Computed values

compound	space group	system	functional	result
ZnO (zinc oxide)	-	[0001]–[11-20] shear strain: +3.6%	PBE	total energy per atom referenced to zero strain 1.855 meV atom⁻¹; τ_shear 1.327 GPa
MoS2Se2W	Pm	uniaxial [100] strain of +4.5%, laterally clamped	PBE+D3(BJ)	total energy per atom referenced to zero strain 22.99 meV atom⁻¹; uniaxial stress (+ tensile, − compressive) 8.423 GPa